Calculated properties

Within HSE06 ΔSCF on r2SCAN+rVV10 geometries, a Cl atom (bonded to 2 Ga of the surface) of reacted SiMe3Cl (split into C3H9Si (on O) and Cl (on Ga)) on clean (010) surface of β-Ga$_{2}$O$_{3}$ (surface coverage 0.73 nm⁻²) (remark: its lab check passed, but had no case like this; the surface is metastable, as it has a lower form; other products may be lower) is found to have a BE(Cl 2p3/2) relative to E$_{vac}$ of the surface prior to adsorption (single-line experimental calibration) of 205.37 eV.

Within PBE0-D3(BJ)/SMD//B3LYP-D4, the aqueous reaction Zr(OSiH$_{3}$)$_{2}$(OH)-OSiH$_{3}$ + F⁻ (Zr–O cleavage, Zr silicate cluster model) (3 additional explicit water molecules, 1 M etchant, alternative to the lowest pathway found, incoming group binds to the metal first) (remark: this method missed its lab check; the metal has fewer neighbors than in many solids, so may react far more easily than its film; the metal may hold too few waters; ωB97M-V's barriers on metals are below measured ones; forms with a further bridge, which can be much lower, were left out) is found to have a Δ‡G at 25 °C (greatest increase from the reactants or any preceding local minimum) of 79.7 kJ/mol.

the gas-phase dissociative electron attachment e⁻ + ScH(NEtMe)2 → ScH(NEtMe)⁻ (rearranged) + NEtMe was studied in ωB97M-V//ωB97X-D3(BJ) (remark: not checked against measurements), where its 0 K thermochemical threshold energy equals 3.20 eV.

An O atom (bonded to 2 Ga and 1 Zn; 3.46 Å from the defect) at interstitial H (charge -1; as H on metal; nearest metals Ga at 1.6 Å, Zn at 1.8 Å, Ga at 2.9 Å, Ga at 3.2 Å and Zn at 3.2 Å) in Ga-Zn-O in the amorphous phase (Ga:Zn at. ratio 2:1) was studied in DFT-r2SCAN (remark: such values missed their lab check; a learned potential made the glass; usually not the lowest form at this charge), where its nuclear quadrupole coupling constant C_Q of ¹⁷O equals 5.14 MHz and its electric-field-gradient (EFG) asymmetry η equals 0.31.

Within rev-vdW-DF2, an ordered monolayer of the amine C4H11N (R-NH2 → RNH2*, R = butyl) on bare Ir(111) substrate (remark: not checked against measurements; a thicker slab probably binds a little more strongly; a small difference, which magnifies errors) is found to have an incremental reaction energy per added molecule (3.93 → 4.49 nm⁻², negative if exothermic) of -0.9 eV and an incremental reaction energy per added molecule (4.49 → 5.24 nm⁻², negative if exothermic) of -0.7 eV.

Within r2SCAN on r2SCAN+rVV10 geometries, reacted SiCl4 (split into Cl3Si (on O) and Cl (on In)) on bare bixbyite In2O3(111) (coverage 0.56 per nm²) (remark: other products may be lower) is found to have a vacuum level with the adsorbate relative to that of the adsorbate-free surface of 0.10 eV.

A surface O atom (bonded to 2 Hf, and to B of the adsorbate; accepting an H bond from O; 0.1 Å below the adsorbate-free surface's top heavy atom) beside intact adsorbed BF3 on hydroxylated monoclinic HfO2(001), with 7.6 bridging OH per nm² (coverage 0.95 per nm²) was studied in r2SCAN+rVV10, where its d$_{min}$(O–Hf) equals 2.15 Å, its longest O–Hf bond length equals 2.16 Å, its O(surface)-B(adsorbate) bond distance equals 1.46 Å and its length of the hydrogen bond accepted from oxygen, measured between H and the acceptor equals 1.88 Å.

Within DFT-PBEsol, the band of the Si-N stretch of NH2 bonded to Si (mixed with the motion of the slab's own bonds; 4 modes per cell) at the reacting site before the step N-H* + HfCl4 → N-HfCl3* + HCl on β-phase Si$_{3}$N$_{4}$ (0001) surface with areal densities of 6.0 NH$_{2}$/nm² and 6.0 NH/nm² (computational cell 1.5 nm² in area) (remark: not checked against measurements) is found to have a per-cell infrared absorption intensity for light polarized normal to the surface of 48 km/mol.

V_O with extra F near the Al$_{2}$O$_{3}$-on-4H-SiC(0001) interface (0.8 Å into a-Al$_{2}$O$_{3}$ from interface 1, Al$_{2}$O$_{3}$/4H-SiC(0001) (Si face)) was studied in DFT-r2SCAN (remark: one site in one model; not checked against measurements), where its fluorine binding energy (positive when bound, relative to the free atom) for a charge-conserving reaction at q = +1 equals 6.93 eV.

Within DFT-r2SCAN, an O atom (bonded to 4 In; 2.96 Å from the defect) at an O vacancy (charge +2; the missing O was bonded to 3 In; nearest metals In at 2.5 Å, In at 2.6 Å, In at 2.9 Å, Ga at 3.1 Å and In at 3.2 Å) in In-Ga-O in the amorphous phase (In:Ga at. ratio 3:1) (remark: such values missed their lab check; a learned potential made the glass; includes a lasting rearrangement of the glass) is found to have a nuclear quadrupole coupling constant C_Q of ¹⁷O of -3.57 MHz and an electric-field-gradient (EFG) asymmetry η of 0.43.

An In atom (bonded to 5 O; 2.83 Å from the defect) at interstitial H (charge +1; as a hydroxyl; nearest metals In at 2.6 Å, In at 2.6 Å, In at 2.7 Å, In at 2.7 Å and In at 2.8 Å) in a-InGaZnO (In:Ga:Zn = 5:1:3) was studied in DFT-r2SCAN (remark: not checked against measurements; a learned potential made the glass; without the cell's charged background, about 0.2 eV higher per unit of positive charge; with the core hole its sign may differ), where its initial-state In 1s core-level shift (CLS) from the mean In binding energy in the defect-free film equals -0.25 eV and its In 1s binding energy shift without final-state effects, relative to the same atom in the absence of the defect equals 0.08 eV.

the gas-phase ion-pair formation e⁻ + NbPhCl4 → NbPhCl3⁺ + Cl⁻ + e⁻ was studied in PBE0-D3(BJ)//ωB97X-D3(BJ) (remark: not checked against measurements), where its 0 K thermochemical threshold energy equals 6.62 eV.

Within DFT-PBEsol, the band of the symmetric N-C stretch of CH3 bonded to N (3 modes per cell) at the reacting site after the step N-H* + Hf(NMe2)4 → N-Hf(NMe2)3* + HNMe2 on AlN(10-10), with one NH2 on each top Al and one H on each top N (0.9 nm² cell) (remark: the product may have lower forms) is found to have an average length of the bonds undergoing the stretching vibration of 1.444 Å.

Within r2SCAN+rVV10//rev-vdW-DF2, Ru(hfac)2(CO)2 adsorbed on Ru(0001) precovered with 5.0 O per nm² (1.59 nm² cell, hfac: hexafluoroacetylacetonate) (remark: the same calculation in rev-vdW-DF2 missed its lab check on clean surfaces) is found to have a surface binding energy of the adsorbate, E$_{b}$ (negative if bound) of -3.16 eV and a shift in adsorption energy vs. the clean surface (positive if weaker) of 1.29 eV.

A Ga atom (bonded to 4 O; 3.49 Å from the defect) at an O vacancy (charge +2; the missing O was bonded to 1 In and 2 Ga; nearest metals Ga at 2.0 Å, In at 2.0 Å, Ga at 3.0 Å, Ga at 3.1 Å and Ga at 3.5 Å) in amorphous In-Ga-Zn oxide (In:Ga:Zn = 2:3:1) was studied in DFT-r2SCAN (remark: such values missed their lab check; a learned potential made the glass), where its ⁷¹Ga quadrupole coupling constant (C_Q) equals 20.9 MHz and its electric-field-gradient (EFG) asymmetry η equals 0.57.

Within DFT-r2SCAN, Ta replacing Si at a full screw dislocation in cubic SiC (No. 216) (Burgers vector 1/2⟨110⟩, line along ⟨110⟩, core structure: glide set, reconstructed with a double period, one defect per 12.3 Å of line) (remark: this method missed its lab check in Si) is found to have a defect–dislocation interaction energy, attraction counted as positive, Fermi energy 0.28 eV above the valence band edge of 1.22 eV and a defect–dislocation interaction energy, attraction counted as positive, Fermi energy 1.72 eV above the valence band edge of 1.34 eV.

Within PBE0-D3(BJ)/SMD//B3LYP-D4, Si–C bond cleavage by aqueous F⁻ in the low-k organosilicate cluster model Si(OH)$_{3}$-CH$_{3}$ (microsolvated with 1 extra H2O, 1 mol·L⁻¹ etchant, associative (via adduct)) (remark: this method missed its lab check; B3LYP-D4 and ωB97M-V disagree, so the saddle may be misplaced; with so few waters the barrier may be far off) is found to have a Δ‡G at 25 °C (greatest increase from the reactants or any preceding local minimum) of 139.3 kJ/mol and a log10 of the reaction rate per bond in 1/s from the Eyring equation at 25 °C with 1 M etchant of -11.6.

Within optB88-vdW//rev-vdW-DF2, the reaction 3 HfCpCl3(g) + 11/2 (CH3)2NNH2(g) → Hf3N4(s) + 3 CpH(g) + 11/2 CH3NCH2(g) + 3/2 H2(g) + 1/2 N2(g) + 9 HCl(g) + 1/2 NH3(g) (remark: this method missed its lab check, putting depositions too far uphill) is found to have a ΔE$_{rxn}$ (electronic) of 7.20 eV, a free energy of reaction, ΔG$_{r}$, at 200 °C and a partial pressure of 1 bar for each gas of -2.28 eV, a free energy of reaction, ΔG$_{r}$, at 300 °C and a partial pressure of 1 bar for each gas of -3.85 eV and a free energy of reaction, ΔG$_{r}$, at 400 °C and a partial pressure of 1 bar for each gas of -5.43 eV.

Within r2SCAN + a Boltzmann size-effect model, orthorhombic LiRh$_{3}$ (No. 44) (J ⟂ [100] within the (011) surface plane, single crystal, Fuchs-Sondheimer-type diffuse surfaces with p = 0) (remark: not checked against measurements; its bulk resistivity comes from a calculation that missed its lab check) is found to have a thin-film resistivity at 295 K and 5 nm thickness of 27.6 μΩ cm, a thin-film resistivity at 295 K and 10 nm thickness of 22.2 μΩ cm and a thin-film resistivity at 295 K and 20 nm thickness of 19.5 μΩ cm.

A Si atom (in C6H18ClSb2Si2; bonded to 3 C and Sb; one of 2 alike) of the adsorbed product of the step O-SbCl2* + Sb(SiMe3)3 → O-SbCl(Sb(SiMe3)2)* + SiMe3Cl (earlier: SbCl3 binds at O-H and loses Cl as HCl) on silanol-terminated SiO$_{2}$ (α-cristobalite, (101) face) with 4.9 single ≡Si–OH sites per nm² (surface coverage 0.61 nm⁻²) was studied in HSE06 ΔSCF on r2SCAN+rVV10 geometries (remark: its lab check passed, but had no case like this; the product may have lower forms; less sure, as electrons probably drifted into a level that the hole pulls down), where its BE(Si 2p3/2) relative to E$_{vac}$ of the surface prior to adsorption (single-line experimental calibration) equals 105.48 eV and its Si 2p3/2 BE shift from the substrate signal equals -3.21 eV.

The reaction Na-O + H2 → Na-H + H-O of one molecule with one Na-O bond in amorphous Na2Si2O5 (at one 2.24 Å bond picked as typical, with the attacked Na bonded to 5 O, and the leaving O to 1 Si and 3 Na at angles of 86°, 116° and 120° to the bond) was studied in PBE0-D3(BJ) on r2SCAN+rVV10 geometries (remark: a learned potential made the glass), where its calculated band gap at Γ of the host cell before the molecule is added equals 6.20 eV and its calculated zone-centre energy gap of the cell before the neighbouring molecule reacts equals 5.86 eV.

Within DFT-r2SCAN, Ge_As substitutional defect at a 30° Shockley partial with Ga core in cubic GaAs (No. 216) (Burgers vector 1/6⟨112⟩, line along ⟨110⟩, glide plane (111), core structure: glide set, with its core atoms paired along the line, one defect per 16.0 Å of line) (remark: not checked against measurements; includes the potential of a charged line, which depends on the cell) is found to have a (+1/-1) transition level above the bulk valence band maximum for the defect at the dislocation core of 0.44 eV.

Within DFT-PBEsol, t-phase HfO$_{2}$ (P42/nmc) with 6.25% Er (cation-site basis) and 1.56% compensating O vacancies (O-site basis) (epitaxial constraint: polar phase (111), biaxial strain 0%, orientation of lowest energy for this phase, 1 SQS, Hf$_{30}$Er$_{2}$O$_{63}$) (remark: the same calculation in r2SCAN+rVV10 missed its lab check; the tetragonal cell is distorted, and is tetragonal only on average) is found to have an energy difference from the polar Pca2_1 film, E − E$_{film}$(Pca2_1) of 36.2 meV per formula unit.

Within CCSD(T)//ωB97X-D3(BJ), the capture of a free electron by vapor-phase MoCl$_{5}$(NH$_{2}$) with dissociation to MoCl$_{5}$⁻ + NH$_{2}$ (remark: not checked against measurements; some of this molecule's thresholds have a large triples correction) is found to have a 0 K thermochemical threshold energy of -2.58 eV.